Calculated properties

compound	space group	system	method	remark	result
Mg$_3$HfTi$_2$N$_6$	C2/m, monoclinic	-	TASK	doubtful	electron band mass 0.46 m_e
Fe$_4$NiAl$_5$	P4/mmm, tetragonal	(110) face, 4.0 Å film	BEEF-vdW	-	WF 4.61 eV
BaSnSO$_2$	P4/mmm, tetragonal	-	SevenNet-l3i5 (machine-learned potential)	doubtful: the cell and its end members may not have kept one structure	ΔE$_{mix}$ vs. Pm$\bar{3}$m BaSnO$_3$ and Pm$\bar{3}$m BaSnS$_3$ 189.2 meV per atom
Hf2Zr2SnS10	P-1	neutral Sn-on-Zr antisite, 30-atom cell, from the pure elements	r²SCAN+D3(BJ)	-	formation energy E$_f$ 4.07 eV
MgPt$_2$Al	I4/mmm, tetragonal	-	PET-OMat-S (machine-learned potential)	without LO-TO splitting	highest optical phonon frequency at Γ 333 cm⁻¹
Mg$_4$IrCu$_2$	-	(0001) surface slab, about 14 Å thick (on the ordered crystal's own axes), with Al for the outermost Mg	GGA-PBEsol	-	mean distance to the closest neighbouring atom 2.551 angstrom; vertical distance between the top and bottom atoms 11.81 angstrom; d$_{NN}$ between a substituted site and the rest of the film 2.435 angstrom
CuCoCr$_4$S$_8$	F$\bar{4}$3m, cubic	point defect H$_{\mathrm{i}}^{×}$, 28-atom cell	HISS	-	net magnetic moment of the simulation cell (spin only) 27 Bohr magnetons; maximum local spin moment 3.025 Bohr magnetons
Zr$_5$Te$_4$	I4/m, tetragonal	-	TASK	-	D(E) averaged from about 0.2 eV below to about 0.2 eV above E$_F$ 0.547 states/eV per atom
TiCoGe	P6$_3$mc, hexagonal	(10$\bar{1}$0) face, 3.4 Å film	LDA	-	WF 4.49 eV
Fe3Co2Ni5	P3m1	Cu substituting for Ni (site 5 of 5), 20% Cu	LDA	-	D(E) averaged from about 0.4 eV below to about 0.4 eV above E$_F$ 1.403 states/eV per atom; spin polarisation of the electronic states near the Fermi level -16.60 %; net magnetic moment of the simulation cell (spin only) 10.92 Bohr magnetons; maximum local spin moment 2.060 Bohr magnetons
Ta$_9$Nb$_2$	C2/m, monoclinic	-	r²SCAN+SOC	-	D(E) averaged from about 0.4 eV below to about 0.4 eV above E$_F$ 1.305 states/eV per atom
Hf$_3$ZrIr$_4$Sb$_4$	P$\bar{4}$2m, tetragonal	-	GGA-PBEsol	-	D(E) averaged from about 0.4 eV below to about 0.4 eV above E$_F$ 0.319 states/eV per atom; modulus of rigidity (Hill average) 63.89 GPa; Young's modulus (Voigt–Reuss–Hill average) 168.4 GPa; C$_{11}$ 251.1 GPa; C$_{12}$ 108.7 GPa; C$_{13}$ 107.4 GPa
Hf2Sn2PtSe10	-	As substituting for Se (site 3 of 10) in a sheet, 10% As	HSE	-	calculated widest band gap in the vicinity of the Fermi level 0.477 eV; calculated energy of the lowest unoccupied state relative to the highest occupied state 0.000 eV
Mg$_5$GaSn	P4/mmm, tetragonal	point defect Al$_{\mathrm{Ga}}$, 1 in 8	r²SCAN	-	unit cell dimension a 4.652 angstrom; unit-cell edge length c 7.159 angstrom; average distance from the impurity site to the 8 nearest atoms 2.814 angstrom; volume change per atom 0.464 %
BeZn$_3$SeTe$_3$	Cm, monoclinic	-	SG4	-	calculated bandgap 1.07 eV
ZrTiSe2Te2	P2/m	sheet, 3 layers	HSE06+D3(BJ)	-	calculated bandgap 0.00 eV
LaPtBi	P63mc	(11-20) surface, 9.4 Å film	MACE-MPA-0 (machine-learned potential)	-	surface energy per unit area 0.72 J/m^2
α-quartz SiO$_2$	-	point defect Se$_{\mathrm{Si}}$, 1 in 9	rev-vdW-DF2	doubtful: it includes the strain energy of another functional's geometry	energy of substitution 8.01 eV
ZrICl	C2/m	sheet, 2 layers	HSE06+D3	-	electron affinity (EA) 3.31 eV
TiGeO4	C2/m	(100) surface, 9.3 Å film	r²SCAN	-	surface energy per unit area 1.30 J/m^2
SrPtIn4	P21/m	-	GGA-PBEsol	-	D(E) averaged from about 0.4 eV below to about 0.4 eV above E$_F$ 0.369 states/eV per atom
W$_2$B$_3$	Imm2, orthorhombic	(010) face, 12.3 Å film	r²SCAN	-	surface energy per unit area 3.55 J/m^2
Sc3AgAl3Ge2	P31m	neutral Sc-on-Al antisite, 27-atom cell	HSE	-	D(E) averaged from about 0.4 eV below to about 0.4 eV above E$_F$ 0.400 states/eV per atom
ZrTe	P$\bar{6}$m2, hexagonal	-	r²SCAN+D3(BJ)-ATM+SOC	-	D(E) averaged from about 0.4 eV below to about 0.4 eV above E$_F$ 0.224 states/eV per atom